DFT results

* AgPrSb2 [No. 129], 121Sb nuclear gamma resonance (NGR) spectrum: r²SCAN+rVV10 mean isomer shift δ with respect to InSb -0.06 mm/s
* PdSb3Sr2 [No. 25], 121Sb nuclear gamma resonance (NGR) spectrum: r²SCAN+rVV10 mean isomer shift δ with respect to InSb -0.83 mm/s